Calculated properties

When an O atom (bonded to 3 In and 1 Zn at 1.89 to 2.29 Å) in amorphous InGaZnO4 generated with a cooling rate of 3 K/ps (undefected host, quenched structure no. 7) is calculated with LAK on r2SCAN geometries (remark: such values missed their lab check; a learned potential made the glass), the ¹⁷O C_Q is 1.05 MHz.
We ran HSE06 on r2SCAN geometries on an O atom (bonded to 1 In and 2 Ga; 2.83 Å from the defect) at an O vacancy holding two H (charge 0; as two H on metals; the missing O was bonded to 1 In and 2 Ga; nearest metals Ga at 1.9 Å, In at 2.4 Å, In at 3.1 Å, Ga at 3.3 Å and Ga at 3.4 Å) in amorphous In-Ga oxide (In:Ga = 1:2) (remark: such values missed their lab check; a learned potential made the glass; includes a lasting rearrangement of the glass) and found that its ¹⁷O C_Q is 6.31 MHz.
We ran LAK on r2SCAN geometries on an O atom (bonded to 4 In at 2.05 to 2.35 Å) in In2O3 with an amorphous structure (undefected host, quenched structure no. 2) (remark: such values missed their lab check; a learned potential made the glass) and found that its ¹⁷O C_Q is -2.20 MHz.
We ran LAK on r2SCAN geometries on an O atom (bonded to 3 Zn at 1.87 to 1.89 Å) in amorphous Ga-Zn mixed oxide with a molar Ga-to-Zn ratio of 1:1 (undefected host, quenched structure no. 1) (remark: such values missed their lab check; a learned potential made the glass) and found that its ¹⁷O C_Q is 3.74 MHz.